Computed values

formula & space group & case & functional & remark & result \\
\hline
vanadium aluminum carbide (V$_2$AlC) & P6$_3$/mmc & Co-on-C substitution (Co$_{\mathrm{C}}$) & r2SCAN & - & Co site moment, m(Co) 0.0 μ_B; V$_{rel}$ 11.9 Å^3; nearest Co–V separation 2.06 angstrom \\
copper (Cu) & Fm-3m & Co on Cu's site at the intrinsic stacking fault on (111) & r2SCAN & - & magnetic moment of the cobalt atom on the lattice site closest to the fault 1.81 μ_B; local magnetic moment on Co in the bulk-like region away from the fault 1.83 μ_B \\
titanium (Ti) & P6$_3$/mmc & Co diffusing by the vacancy mechanism, Ti-site substitutional–vacancy pair, vacancy also on the Ti site & RPBE on r²SCAN geometries & - & magnetic moment of Co at the transition state 1.03 μ_B \\
Ti2AlC & P63/mmc & Co migration by the interstitial mechanism & optB86b-vdW on r²SCAN geometries & - & magnetic moment of Co in the lowest-energy state 0.0 μ_B \\
molybdenum (Mo) & Im-3m & solute Co on the (110) surface, surface: vicinal (5 4 -1), unreconstructed, step direction: [1-11], terrace width: 11.5 Å, line density: 1 Co per 8.1 Å of step, site: terrace center, top layer, substituting Mo & r²SCAN+rVV10 on rescaled PBEsol geometries & relaxed with another moment than this method's & Co site moment, m(Co) 1.8 μ_B \\
dimolybdenum carbide (Mo$_2$C) & Pbcn & Co diffusing by the vacancy mechanism, on the Mo site, paired with a V_Mo, axes a < c < b & RPBE on r²SCAN geometries & - & magnetic moment of Co in the lowest-energy state 0.0 μ_B \\
silicon (Si) & Fd-3m & interstitial Co at the coherent twin boundary on (111), charge state +1 & r2SCAN & - & magnetic moment on the Co atom at the most energetically favorable site in the fault 1.62 μ_B; local magnetic moment on Co in the bulk-like region away from the fault 1.61 μ_B \\